Simulation summary

formula & space group & case & functional & remark & result \\
\hline
hydroxylated monoclinic HfO2(-111), with 2.3 terminal OH and 2.3 bridging OH per nm² & - & reaction O-H* + HfCp2Cl2 → O-Hf(C5H5)2Cl* + HCl (first ligand exchange), 1.31 nm² cell & HSE06-D3(BJ)//r2SCAN+rVV10 & r2SCAN+rVV10 missed its lab check on barriers; a higher saddle may lie on the way; a lower path may exist; no saddle was found; the reference surface relaxed to a lower form; the surface rearranged as it relaxed & activation barrier (from the start of the path) 1.77 eV \\
hydroxylated m-ZrO$_2$($\bar{1}$11) at a bridging OH coverage of 4.5 nm⁻² & - & N atom (bonded to 2 C and Si, and to Zr of the surface) of intact adsorbed SiMe3(NMe2), adsorption density 0.75 nm⁻² & r2SCAN+rVV10 & a bond of the surface opens & bond length N-C 1.48 Å; bond length N-Si 1.80 Å; bond length N-Zr (to the surface) 2.65 Å; height above the adsorbate-free surface's top heavy atom 1.2 Å \\
amorphous SiO$_2$ with 4.1 OH per 100 Å² of surface & - & reaction benzotriazole → C6H4N3* + H* (by N-H scission, opening one of the surface's Si-O bonds), supercell area of 1.45 nm² & optB88-vdW//r2SCAN+rVV10 & r2SCAN+rVV10 missed its lab check on barriers; one patch of a glass that a learned potential made; the slab has a lower form & activation barrier (from the adsorbed state) 1.91 eV; transition-state energy (relative to the separated reactants) 0.25 eV \\
amorphous Al$_2$O$_3$ with 7.2 OH per 100 Å² of surface & - & MoOF4 adsorbed on a full inhibitor layer of acetic acid (bound by AcOH + OH* → C2H3O2* + H2O; 5.4 per nm²), less one molecule per cell,, supercell area of 1.11 nm² & rev-vdW-DF2//r2SCAN+rVV10 & not checked against measurements; a better pose may have been missed; includes a rearrangement of the surface; one patch of a glass that a learned potential made; the reference layer relaxed to a lower form; the slab has a lower form & molecular adsorption energy (negative if bound) -0.86 eV \\
interstitial O near the interface of amorphous Al2O3 on amorphous InGaZn4O7 & - & 2.5 Å into the amorphous InGaZn4O7 from interface 2, bonded to 3 In at charge 0, bonded to 3 In at charge -2 & HSE06 & one site in one model; includes a wider rearrangement of the stack; the defect moves or rebonds away from this site; not converged with the cell's size; this method missed its lab check & effective correlation energy U (charge -1) -0.74 eV \\
CH3CCH2N(CH3)CH3 adsorbed on Ni/Si-terminated NiSi(111) & - & - & optB88-vdW//rev-vdW-DF2 & the same calculation in rev-vdW-DF2 missed its lab check & formation energy (against CH4(g), NH3(g) and H2(g)) 2.93 eV \\
gas-phase reaction Y(OMe)3 + NH3 → Y(NH2)(OMe)2 + MeOH & - & - & PBE0-D3(BJ) & not checked against measurements & reaction enthalpy at 298 K 77.5 kJ/mol; reaction entropy at 298 K and 1 bar -4 J/(mol K) \\
Ru–Te pair (neutral atoms, isolated) & - & lowest-energy electronic solution found, interaction potential in units of the bare nucleus–nucleus Coulomb energy & scalar-relativistic r2SCAN & not checked against measurements & screening function (1.4 Å apart) 0.00195; screening function (1.5 Å apart) 0.00130; screening function (1.6 Å apart) 0.000830; screening function (1.8 Å apart) 0.000265; screening function (2 Å apart) -4e-05; screening function (2.2 Å apart) -0.000184 \\
gaseous [CH3][N]1[SiH]2[N]([CH3])[C]12[CH3] & - & partial pressure 10 Pa in 100 Pa of N$_2$ & unimolecular rate theory on PBE0-D3(BJ) & the same calculation in ωB97M-V missed its lab check on main-group rates; faster routes may be missing & log10 of an upper bound on the total one-step unimolecular decomposition rate in s⁻¹ (100 °C) -20.0; log10 of an upper bound on the total one-step unimolecular decomposition rate in s⁻¹ (200 °C) -11.8; log10 of an upper bound on the total one-step unimolecular decomposition rate in s⁻¹ (300 °C) -6.5; log10 of an upper bound on the total one-step unimolecular decomposition rate in s⁻¹ (400 °C) -2.7; temperature at which an upper bound on the total one-step unimolecular decomposition rate reaches 0.01 s⁻¹ 425 °C \\
CH$_3$O* → CH$_3$* + O* on Al/Sc-terminated Al$_3$Sc(111) & - & - & rev-vdW-DF2 & - & C-O distance in the transition state (breaking bond) 2.08 Å; magnitude of the transition state's imaginary frequency (rigid slab) 486 cm-1; net Bader charge on the adsorbate in the transition state -1.41 e; zero-point correction to the forward barrier -0.14 eV \\
Σ3 (22$\bar{1}$)/(001)[1$\bar{1}$0] asymmetric tilt grain boundary of CsCl-structured NiAl & - & - & PBEsol + Landauer transport & the same calculation in r2SCAN missed its lab check on pure metals' clean boundaries & specific resistance 0.701 fΩ m²; mean electron reflection probability (incident from the (22-1) grain) 43.9 %; mean electron reflection probability (incident from the (001) grain) 39.8 %; Landauer conductance per area 0.5970 ×10¹⁵ S/m² \\
Si dangling bond (backed by two Si and one O) near the interface of SiO2 on Si(001) under 1.5% biaxial compression & - & in the silicon, 0.8 Å away from interface 2 & HISS & one site in one model; one charge is only metastable; the same calculation in HSE06 failed its lab check & transition level above valence band of Si (0/-1) 1.58 eV \\
CrB-type BNb & - & - & optB88-vdW//rev-vdW-DF2 & not checked against measurements & harmonic free energy of formation at 200 °C -0.731 eV/atom; harmonic free energy of formation at 300 °C -0.726 eV/atom; harmonic free energy of formation at 400 °C -0.722 eV/atom \\
hydrogen interstitial near the heterointerface of an amorphous Al$_2$O$_3$ film on amorphous SiO$_2$ & - & amorphous SiO$_2$ layer, 3.5 Å away from interface 2, bonded to 1 oxygen when the charge is +1 and to 2 aluminum when it is -1 & HSE06 & one site in one model & net spin moment (charge state 0) 1 μB; intrinsic atomic orbital (IAO) charge of the H atom (charge state 0) 0.01 e; largest Hirshfeld spin of one atom, on H (charge state 0) 0.89 μB \\
zinc-blende GaSb & - & boron-on-antimony substitution (B$_{Sb}$), q = -2 & r2SCAN & - & on-site force constant of B (in any direction) 11.4 eV/Å² \\
cyclo[C(CH$_2$CH$_3$)CH$_2$CH$_2$CH$_2$CH](ads) on Rh(111) & - & - & detailed balance with unit sticking on r2SCAN+rVV10//rev-vdW-DF2 & the same calculation in rev-vdW-DF2 missed its lab check on binding energies; the slab's lower magnetic state isn't used & log10 of the desorption rate constant in s⁻¹ (200 °C) -1.6; log10 of the desorption rate constant in s⁻¹ (300 °C) 1.8; log10 of the desorption rate constant in s⁻¹ (400 °C) 4.2 \\
5-layer stack of BN in Ab Ca Ab Bc Ca stacking & - & stacking sequence read from the bottom up, capital letters denote anions & r2SCAN+rVV10 & not checked against measurements & mean electrostatic potential at layer 2's atoms minus layer 1's (from the bottom) -90.3 mV; electron transfer upward from layer 1 to layer 2 2.99 ×10¹² cm⁻²; mean electrostatic potential at layer 3's atoms minus layer 2's (from the bottom) 122.5 mV; electron transfer upward from layer 2 to layer 3 -3.26 ×10¹² cm⁻²; mean electrostatic potential at layer 4's atoms minus layer 3's (from the bottom) 122.6 mV; electron transfer upward from layer 3 to layer 4 -3.20 ×10¹² cm⁻² \\
cubic CTa & Fm$\bar{3}$m & F at a vacancy trap on the C sublattice, F coordination: 6 Ta + 12 C & r2SCAN & rough, from a coarse k-mesh & relaxation volume 4.7 Å³ \\
bare molybdenum (110) facet & - & etch step SF6(g) → 4 F (each on 3 Mo) + SF2 (on 2 Mo) (SF6 breaking its S-F bond), cell area 1.12 nm² & r2SCAN+rVV10 & - & zero-point correction to the activation barrier (from the adsorbed state) -0.09 eV; zero-point correction to the transition-state energy (relative to the separated reactants) -0.09 eV; zero-point correction to the adsorption energy before reaction 0 eV; zero-point correction to the reaction energy (from the separated reactants to the product) -0.19 eV \\
aqueous-phase oxidation of the silicon–hydrogen bond in Si(OH)$_3$-H by peroxyacetic acid & - & 3 additional explicit water molecules, 1 M etchant, stepwise oxidation & ωB97M-V/SMD//B3LYP-D4 & this method missed its lab check; the change with temperature is unreliable; probably too high, as this functional overestimates saddles with a long O-O bond & Gibbs energy barrier at 80 °C (largest rise from the reactants or any minimum reached first) 113.4 kJ/mol; log10 of the Eyring rate per bond in s⁻¹ (80 °C, 1 mol/L of etchant) -3.9 \\
c-Si & - & fluorine substitutional (F$_{Si}$), charge 0, spin moment 1 μ$_B$, F off-site after relaxation, vacancy–interstitial-like geometry, n$_{def}$ = 1×10^20 cm^-3 & PBEsol (partly with r2SCAN force constants) + T-matrix and Boltzmann transport & the same calculation in r2SCAN missed its lab check; leaves out scattering by the defect's spin or reorientation; rough, as its spin state depends on the k-points; rough, as an atom is too loosely held to be harmonic & lattice thermal conductivity at 300 K (with only the defect's mass change) 127 W/(m K); lattice thermal conductivity at 300 K (with only the defect's force-constant change) 36.5 W/(m K) \\
AuCd-type IrMo & - & - & RPBE + Boltzmann transport & the same calculation in r2SCAN missed its lab check; the phonons aren't converged & phonon-limited resistivity at 673 K (along a) 26.7 μΩ cm; phonon-limited resistivity at 673 K (along b) 27.4 μΩ cm; phonon-limited resistivity at 673 K (along c) 28.4 μΩ cm; phonon-limited resistivity at 673 K (averaged over directions) 27.5 μΩ cm \\
the gas-phase reaction CrCp(CO)2(NO) → CrCp(CO)(NO) + CO & - & - & a collision-limit estimate on ωB97M(2)//PBE0-D3(BJ) & not checked against measurements; far from the other functionals; a ground state's spin is unsure & log10 of an upper bound on the high-pressure rate constant in s⁻¹ (200 °C) -14.7; log10 of an upper bound on the high-pressure rate constant in s⁻¹ (300 °C) -8.8; log10 of an upper bound on the high-pressure rate constant in s⁻¹ (400 °C) -4.7 \\
single Ir atom adsorbed on Ru(0001) & - & - & RPBE & the same calculation in r2SCAN+rVV10 missed its lab check on barriers & hopping diffusion barrier in the easiest direction 0.510 eV \\
clean (110) surface of tungsten & - & reaction Ru(tmm)(CO)3 → Ru(tmm)(CO)2* + CO* (Ru(tmm)(CO)3 = tricarbonyl(trimethylenemethane)ruthenium), lateral cell area 1.13 nm², under 10 Pa of gas & transition-state theory on r2SCAN+rVV10 & this method missed its lab check on sticking probabilities; the adsorbed molecule has a nearly broken bond; the product can fall back, so it assumes a further step that takes 1 s; with estimated vibrations & log10 of the net rate per site in s⁻¹, ignoring competing reactions (150 °C) 3.3; log10 of the net rate per site in s⁻¹, ignoring competing reactions (250 °C) 2.7; log10 of the net rate per site in s⁻¹, ignoring competing reactions (350 °C) 2.3; log10 of the net rate per site in s⁻¹, ignoring competing reactions (450 °C) 2.0 \\
CH3N(C)CH2CNCH3 adsorbed on Ni(111) & - & - & RPBE//rev-vdW-DF2 & the same calculation in rev-vdW-DF2 missed its lab check & formation energy (against CH4(g), NH3(g) and H2(g)) 7.61 eV \\
rock-salt Al$_{0.75}$Sc$_{0.25}$N doped with 2.08 at.% Lu (cation basis) & - & stress-free, Al$_{35}$Sc$_{12}$LuN$_{48}$ SQS supercell, one configuration & HSE06 on r2SCAN+rVV10 geometries & not checked against measurements & highest filled level relative to the wurtzite phase's (aligned at the anions) 1.21 eV; lowest empty level relative to the wurtzite phase's (aligned at the anions) -0.88 eV \\
decomposition of adsorbed SiH$_3$N(C(CH$_3$)(NCH(CH$_3$)$_2$))(CH(CH$_3$)$_2$) to adsorbed N,N'-diisopropylacetamidinate and adsorbed SiH$_3$ on the Ni termination of δ-Ni$_2$Si(100) (indexed with b < a < c) & - & iPr-amd: N,N'-diisopropylacetamidinate & RPBE//rev-vdW-DF2 & not checked against measurements & reaction energy (each species adsorbed separately) -0.56 eV \\
perovskite SrTiO3 with 4 Ca for Sr in 8 formula units & - & one quasi-random cell, (001) film at -3% biaxial strain, space group P42mc, pseudocubic axes a ≤ b & PBEsol & not checked against measurements; the perovskite cell's tilts and polarity may come from its cation order; for one orientation of the dopants; omits the quantum motion that keeps real SrTiO3 non-polar; includes local shifts around the defects & mean polar displacement of Ti along a 0.000 Å; mean polar displacement of Ti along b 0.000 Å; mean polar displacement of Ti along c 0.276 Å \\
reaction AlH(Cp)* → Al(Cp)* + H* on Al-terminated RuAl(100) & - & - & optB88-vdW//rev-vdW-DF2 & this method puts whole depositions too far uphill & reaction energy (each species adsorbed separately) 0.53 eV \\
amorphous In-Ga-Zn oxide (In:Ga:Zn = 5:1:3) & - & O atom (bonded to 2 In and 2 Zn; 3.51 Å from the defect) at interstitial H (charge -1; as a hydroxyl; nearest metals Ga at 2.4 Å, Ga at 2.5 Å, In at 2.6 Å, Zn at 3.0 Å and In at 3.1 Å) & r2SCAN & not checked against measurements; a learned potential made the glass; it may ionize in a larger cell; metals trap two of the electrons, and in HSE06 such forms are almost never as stable as charge +1; includes a lasting rearrangement of the glass; without the cell's charged background, about 0.2 eV higher per unit of positive charge; with the core hole its sign may differ & initial-state O 1s binding-energy shift (relative to its element's mean in the defect-free film) 0.08 eV; initial-state O 1s binding-energy shift (relative to the same atom without the defect) -0.11 eV \\
isolated Re atom on a suspended pristine GaS monolayer & - & - & r2SCAN+rVV10 & not checked against measurements; may not be converged; the highest hop lies on one face, not in the crossing & barrier to pass through the sheet from its deepest site 3.92 eV \\